Calculated properties

The reaction PH2C(CH3)3(g) → PHC(CH3)3* + H* (dissociative adsorption) at facing atoms of two dimer rows (bare Si and bare Si) on clean Si(001)-2x1 (in-plane supercell area 2.36 nm²) was studied in HSE06-D3(BJ)//r2SCAN+rVV10 (remark: not checked against measurements), where its E$_{ads}$ before reaction (negative = bound) equals -2.02 eV.

The etch step (*Ge)(*GeF)2GeF + HF(g) → (*GeF)2GeF2 + *GeH (HF breaking the Ge-Ge back bond) on Ge(110), with one F on each top Ge atom (1.36 nm² cell) was studied in rev-vdW-DF2//r2SCAN+rVV10 (remark: not checked against measurements), where its adsorption energy E$_{ads}$ before reaction (negative = exothermic) equals -0.30 eV and its ΔE (separated reactants → product) equals -0.03 eV.

The reaction (O)2ZrCl2* + H2O → (O)2ZrCl(OH)* + HCl (co-reactant's ligand exchange; following O-H* + ZrCl4 → O-ZrCl3* + HCl and then O-H* + O-ZrCl3* → (O)2ZrCl2* + HCl; the grafted Zr is bonded to two O and one OH of the surface) on amorphous SiO2 with 4.1 OH per nm² (1.45 nm² cell) was studied in RPBE//r2SCAN+rVV10 (remark: not checked against measurements; includes a rearrangement of the surface; one patch of a glass that a learned potential made), where its adsorption energy E$_{ads}$ of the reactant (negative = exothermic) equals -0.89 eV.

The reaction O-H* + SiH3Cl → O-SiH3* + HCl (first ligand exchange) on α-Al$_2$O$_3$(0001) hydroxylated to 15.3 bridging OH/nm² (A$_{cell}$ = 1.37 nm²) was studied in rev-vdW-DF2//r2SCAN+rVV10 (remark: not checked against measurements), where its adsorption energy E$_{ads}$ of the reactant (negative = exothermic) equals -0.42 eV, its energy of the separated products relative to the separated reactants equals 0.02 eV and its ΔE from infinitely separated reactants to infinitely separated products for the best of the sites tested equals -0.20 eV.

The reaction N-H* + ZrCp(NMe2)3 → N-Zr(NMe2)3* + CpH (first ligand exchange) on β-Si$_3$N$_4$(0001) surface with 6.0 NH$_2$/nm² and 6.0 NH/nm² (A$_{cell}$ = 1.50 nm²) was studied in r2SCAN+rVV10 (remark: not checked against measurements), where its adsorption energy E$_{ads}$ of the reactant (negative = exothermic) equals -0.80 eV, its energy of the separated products relative to the separated reactants equals 0.49 eV, its ΔE from infinitely separated reactants to infinitely separated products for the best of the sites tested equals 0.29 eV, its relative energy of the adsorbed product state before desorption (separated reactants = 0) equals 0.33 eV and its E$_{des}$ of the gas-phase product equals 0.16 eV.

Within HSE06-D3(BJ)//r2SCAN+rVV10, the reaction Ga(C2H5)3(g) → Ga(C2H5)2* + C2H5* (dissociative adsorption; Ga(C2H5)2 goes to the As atom and C2H5 to the Al atom) at two bonded surface atoms (bare Al and bare As) on AlAs(110) surface without adsorbates (in-plane supercell area 1.36 nm²) (remark: not checked against measurements) is found to have an E$_{ads}$ before reaction (negative = bound) of -1.82 eV and a reaction energy ΔE, separated reactants → product of -2.20 eV.

Within rev-vdW-DF2//r2SCAN+rVV10, the reaction CBr4(g) → CBr3* + Br* (dissociative adsorption; CBr3 goes to the As atom and Br to the In atom) at a threefold atom at the trench's edge and the dimer atom that it bears (bare In and bare As) on clean InAs(001)-β2(2×4) (2.96 nm² cell) (remark: not checked against measurements) is found to have an E$_{ads}$ before reaction (negative = bound) of -0.73 eV and a reaction energy ΔE, separated reactants → product of -2.20 eV.

The reaction PH3(g) → PH2* + H* (dissociative adsorption; PH2 goes to the Ga atom and H to the As atom) at two bonded surface atoms (bare Ga and bare As) on clean GaAs(110) (ε$_∥$ = −1.5%) (in-plane supercell area 1.31 nm²) was studied in r2SCAN+rVV10 (remark: not checked against measurements), where its E$_{ads}$ before reaction (negative = bound) equals -0.81 eV and its reaction energy ΔE, separated reactants → product equals -0.51 eV.

Within ωB97M-V//r2SCAN+rVV10 with a CCSD(T) cluster correction, the etch step (*C)2(*CH)CH + H(g) → (*C)(*CH)CH2 + *C• (H• breaking the C-C back bond) on diamond(100)(2×1) with each dimer atom capped by one H (1.01 nm² slab cell) (remark: not checked against measurements) is found to have an E$_{ads}$ before reaction (negative = bound) of 0.03 eV and a ΔE$_{rxn}$ (separated reactants → product) of 0.78 eV.

Within RPBE//r2SCAN+rVV10, the reaction O-H* + BCl3 → O-BCl2* + HCl (first ligand exchange) on hydroxylated wurtzite ZnO(0001), with 5.6 bridging OH per nm² (1.08 nm² cell) (remark: not checked against measurements; includes a rearrangement of the surface; other bonds change too; the polar slab has an unscreened field) is found to have an adsorption energy E$_{ads}$ of the reactant (negative = exothermic) of -1.45 eV.

Within RPBE//r2SCAN+rVV10, the reaction O-H* + SnCl4 → O-SnCl3* + HCl (first ligand exchange) on hydroxylated monoclinic HfO2(-111), with 2.3 terminal OH and 2.3 bridging OH per nm² (1.31 nm² cell) (remark: not checked against measurements) is found to have an adsorption energy E$_{ads}$ of the reactant (negative = exothermic) of 0.08 eV, an energy of the separated products relative to the separated reactants of 0.73 eV, a ΔE from infinitely separated reactants to infinitely separated products for the best of the sites tested of 0.42 eV, a relative energy of the adsorbed product state before desorption (separated reactants = 0) of 0.81 eV and an E$_{des}$ of the gas-phase product of -0.08 eV.

The etch step (*Ge)2(*SiH)Ge• + CCl4(g) → (*Ge)2(*SiH)GeCl + CCl3(g) (the dangling bond taking Cl from CCl4) on H/Si$_{0.5}$Ge$_{0.5}$(100)-(2×1) at a coverage of one H on each dimer atom (A$_{cell}$ = 1.22 nm²) was studied in HSE06-D3(BJ)//r2SCAN+rVV10 with a ωB97M-V cluster correction (remark: not checked against measurements; one random arrangement of the alloy), where its adsorption energy E$_{ads}$ before reaction (negative = exothermic) equals -0.30 eV, its energy of the separated products relative to the separated reactants equals -0.83 eV, its relative energy of the adsorbed product state (separated reactants = 0) equals -1.11 eV and its desorption energy E$_{des}$ of the volatile product equals 0.27 eV.

The reaction O-AlCl2* + H2O → O-AlCl(OH)* + HCl (co-reactant's ligand exchange; following O-H* + AlCl3 → O-AlCl2* + HCl; the grafted Al is bonded to one O and one OH of the surface) on La$_2$O$_3$ (0001) (hexagonal, hydroxylated, 10.0 OH/nm²) (in-plane supercell area 1.20 nm²) was studied in r2SCAN+rVV10 (remark: not checked against measurements), where its E$_{ads}$ before reaction (negative = bound) equals -0.90 eV.

The reaction H2S(g) → SH* + H* (dissociative adsorption; SH goes to the Ga atom and H to the P atom) at the two atoms of one dimer (bare Ga and bare P) on clean GaP(001)-2×4 with mixed dimers (2.36 nm² cell) was studied in HSE06-D3(BJ)//r2SCAN+rVV10 (remark: not checked against measurements), where its adsorption energy E$_{ads}$ of the reactant (negative = exothermic) equals -0.61 eV and its product energy relative to the isolated reactants equals -1.35 eV.